First-principles data

gaseous Si(NMe2)3(OMe)⁺, doublet, cation of: tris(dimethylamino)(methoxy)silane
functional: ωB97X-D3(BJ)
widest angle at silicon between Si–N and Si–O bonds: 120 °

gaseous Si(NMe2)3(OH)⁺, doublet, cation of: tris(dimethylamino)(hydroxy)silane
functional: ωB97X-D3(BJ)
widest angle at silicon between Si–N and Si–O bonds: 121 °